HfWRuC (#187), neutral carbon-site vacancy, 32-atom cell
functional: hybrid DFT (HSE06)
density of states within about 0.4 eV of the Fermi energy: 0.461 states/eV per atom

Mn$_3$Fe$_2$Co$_2$(11-20) surface (#160), 4.8 Å film
functional: hybrid DFT (HSE06)
total magnetic moment per atom: 3.05 μ_B/atom

Si$_4$CGe$_3$ (#25), neutral germanium-site vacancy (site 1 of 2), 32-atom cell, from the pure elements
functional: hybrid DFT (HSE06)
remark: doubtful: it includes the strain energy of another functional's geometry
defect formation enthalpy ΔH$_f$: 2.33 eV

Hf$_6$NbC$_4$N$_3$ (#8), neutral hafnium-site vacancy (site 4 of 6), 42-atom cell, from the pure elements
functional: DFT (r2SCAN)
defect formation enthalpy ΔH$_f$: 8.46 eV

Sc$_2$HfNiCu$_2$Al$_3$(010) surface (#38), 17.9 Å film
functional: hybrid DFT (HSE06)
remark: doubtful: it includes the strain energy of another functional's geometry
surface energy: 1.80 J m-2

Ca$_5$PdAg$_4$(110) surface (#123), 7.6 Å film
functional: DFT-PBEsol
surface energy: 0.71 J m-2

HfNbTi$_2$O$_8$ (#25), neutral oxygen-site vacancy (site 6 of 8), 24-atom cell, from the pure elements
functional: DFT-PBEsol
defect formation enthalpy ΔH$_f$: 5.90 eV

NbRh$_2$Cu (#123), lithium dopant on a copper site, 1 in 8
functional: SevenNet-l3i5 (machine-learned potential)
substitution energy E$_{sub}$: -0.06 eV

TaRhP (#62)
functional: DFT (r2SCAN)
length of lattice vector a: 6.311 angstrom
b: 3.734 angstrom
c lattice constant: 7.161 angstrom
density: 12.39 g/cm³
mean nearest-neighbour distance: 2.412 angstrom
minimum distance between any two atoms: 2.336 angstrom

BaZnIn$_3$ (#107)
functional: r²SCAN+rVV10
density of states within about 0.2 eV of the Fermi energy: 0.330 states/eV per atom

ordered Ba$_{0.5}$Sr$_{0.5}$, film with its surfaces parallel to the (001) planes, about 10 Å thick, with Cs for the outermost Ba
functional: DFT (r2SCAN)
density of states within about 0.2 eV of the Fermi energy: 1.279 states/eV per atom

CsRb$_2$IrO$_4$ (#119), sulfur dopant on an oxygen site, 1 in 16
functional: r²SCAN+rVV10
M$_{tot}$ per cell: 8 μB
largest local spin magnetic moment μ$_{spin}$: 0.783 μB

FeIr$_2$(100) surface (#12), 4.7 Å film
functional: DFT (r2SCAN)
remark: not the ground state
density of states within about 0.2 eV of the Fermi energy: 0.865 states/eV per atom
spin polarisation near the Fermi level: 13.00 %
largest local spin magnetic moment μ$_{spin}$: 3.197 μB

Ca2ZrO4 (Pbam), (010) surface, 4.9 Å film
functional: HSEsol
conduction band minimum below the vacuum level: 1.23 eV

cesium hexachlororuthenate(110) surface (Fm-3m), 14.3 Å film
functional: SevenNet-l3i5 (machine-learned potential)
surface energy: 0.08 J m-2

BaMgAu(10-10) surface (#189), 21.0 Å film
functional: DFT (r2SCAN)
mean nearest-neighbour distance: 3.036 angstrom
separation of the film's two opposite outermost atomic planes: 20.65 angstrom
minimum distance between any two atoms: 2.801 angstrom

Al10AsP7Sb2 (Pm)
functional: r²SCAN-L
remark: doubtful: it includes the strain energy of another functional's geometry
mixing enthalpy with respect to R-3m Al$_5$As$_4$Sb and R-3m Al$_5$P$_4$Sb: 3.628 meV/atom

HfSn$_4$Se$_{10}$ (#164), bismuth dopant on a tin site (site 1 of 2), 25% Bi
functional: DFT (LDA)
calculated E$_{gap}$ (HOMO-LUMO): 0.000 eV

In$_4$PAsSb$_2$ (#115), neutral phosphorus-site vacancy, 32-atom cell, from the pure elements
functional: SevenNet-l3i5 (machine-learned potential)
defect formation enthalpy ΔH$_f$: 1.62 eV

Cd$_2$Zn$_2$Se$_3$Te (#160), copper dopant on a cadmium site (site 1 of 2), 1 in 8
functional: BEEF-vdW
remark: doubtful
M$_{tot}$ per cell: 0.259 μB
largest local spin magnetic moment μ$_{spin}$: 0.070 μB

HfZr$_5$MnZn$_5$ (#44)
functional: DFT-PBEsol
calculated E$_g$: 0.00 eV

BaAgBiTe$_3$(010) surface (#11), 9.0 Å film
functional: DFT-PBEsol
calculated lowest direct band-gap energy E$_{dir}$: 1.150 eV

Ba$_2$WO$_5$ (#62), calcium dopant on a tungsten site, 1 in 4
functional: DFT-PBEsol
M$_{tot}$ per cell: 2 μB
largest local spin magnetic moment μ$_{spin}$: 0.420 μB

Ti3Ir2CoInGaAl (Pm)
functional: DFT-PBEsol
formation energy per atom: -0.66 eV atom⁻¹

LaPdSn$_2$(100) surface (#63), 9.0 Å film
functional: hybrid DFT (HSE06)
remark: doubtful: it includes the strain energy of another functional's geometry
surface energy: 0.99 J m-2

huntite-type YAl$_3$B$_4$O$_{12}$, zinc dopant on an aluminum site, 1 in 6
functional: AM05+U
M$_{tot}$ per cell: 0.998 μB
largest local spin magnetic moment μ$_{spin}$: 0.127 μB

ScFe$_4$Si$_2$(001) surface (#136), 5.6 Å film
functional: HISS
density of states within about 0.2 eV of the Fermi energy: 0.305 states/eV per atom
spin polarisation near the Fermi level: 25.85 %
largest local spin magnetic moment μ$_{spin}$: 2.994 μB

Hf2ZrAuN (P4/mmm)
functional: DFT (r2SCAN)
calculated E$_g$: 0.00 eV

Pd2AuZn (Fm-3m), (110) surface, 4.4 Å film
functional: DFT-PBEsol
surface energy: 1.37 J m-2

Ba2AuCu (Amm2), (110) surface, 9.7 Å film
functional: DFT (r2SCAN)
surface energy: 0.47 J m-2

IrGeP(110) surface (#31), 10.1 Å film
functional: HISS
remark: doubtful
vacuum work function: 5.09 eV

Ba2LaTaO6 (C2/m)
functional: DFT (r2SCAN)
calculated widest gap in the density of states around E$_F$: 4.129 eV
calculated E$_{gap}$ (HOMO-LUMO): 4.129 eV